{"formula": "H-decorated O vacancy near the interface of amorphous Al₂O₃ on amorphous In₃GaZn₂O₈", "case": "0.4 Å into the amorphous Al2O3 from interface 1", "xc": "HSE06 hybrid DFT", "remark": "one site in one model; a lower structure may be missing; the passivant doesn't stay bonded at the defect; includes a wider rearrangement of the stack; its depth differs with its charge; not checked against measurements", "H binding energy relative to interstitial H 5.8 Å into a-Al₂O₃, positive if bound, EF at the VBM of a-In₃GaZn₂O₈ [eV]": 0.16, "binding energy of H relative to interstitial H at 5.8 Å into the amorphous Al₂O₃, positive for bound, EF at the a-In₃GaZn₂O₈ midgap [eV]": 0.16, "Eb(H) referenced to H interstitial 5.8 Å inside a-Al₂O₃, bound > 0, EF = EC of a-In₃GaZn₂O₈ [eV]": 0.16}